Q: What does r²SCAN with HSE06 band edges give for PtGe2 on SiGe(001)?
A: The n-type Schottky barrier is 0.87 eV and the p-type Schottky barrier is 0.17 eV.

Q: What does r²SCAN+rVV10 with HSE06 band edges give for HoHg(110) on a LaNbO₄(010) substrate (remark: this method failed a lab check: a barrier's change between two metals on one substrate; 4f levels left out)?
A: The n-type Schottky barrier is 0.62 eV and the p-type Schottky barrier is 4.64 eV.

Q: What does r²SCAN with HSE06 band edges give for a Ni₂In contact on InGaP₂(110) (remark: this method failed its lab check)?
A: The n-type Schottky barrier is 0.79 eV and the p-type Schottky barrier is 0.95 eV.

Q: What does r²SCAN with HSE06 band edges give for Pd2B on Si(110) (remark: this method failed its lab check)?
A: The n-type Schottky barrier is 0.51 eV and the p-type Schottky barrier is 0.61 eV.

Q: What does r²SCAN+rVV10 with HSE06 band edges give for Pm-3m ScPt(110) on F-43m GaP(110) (remark: this method failed a lab check: a barrier's change between two metals on one substrate)?
A: The n-type Schottky barrier is 1.06 eV and the p-type Schottky barrier is 1.16 eV.

Q: What does r²SCAN+rVV10 with HSE06 band edges give for CoS₂(100) on a Sb₂Se₃(100) substrate (remark: this method failed a lab check: a barrier's change between two metals on one substrate)?
A: The n-type Schottky barrier is 0.44 eV and the p-type Schottky barrier is 0.90 eV.

Q: What does r²SCAN+rVV10 with HSE06 band edges give for ZrSi(111) on a cubic ZrO₂(111) substrate (remark: this method failed a lab check: a barrier's change between two metals on one substrate)?
A: The n-type Schottky barrier is 0.77 eV and the p-type Schottky barrier is 4.22 eV.

Task: estimate the r²SCAN+rVV10 with HSE06 band edges result for the interface between Ga(010) and Nb₂O₅(111).
Answer: n-type Schottky barrier 0.36 eV